First-principles data

Calculations on the magnesium mercury telluride Mg2HgTe3 in Cc with r2SCAN with the gap of HSE06, with independent particles yield a n_max at 1550 nm of 2.62. With r2SCAN with the gap of HSE06, with independent particles, we obtain for Cu2ZnSiSeS3 in Cm a n_max at 1550 nm of 2.63. With r2SCAN with the gap of HSE06, with independent particles, we obtain for chalcopyrite BeSiAs2 in I-42d a n_max at 1550 nm of 3.09. Calculations on Hg2CdS3 in Cc with r2SCAN+rVV10 with the gap of HSE06, with independent particles yield a n_max at 1550 nm of 2.87.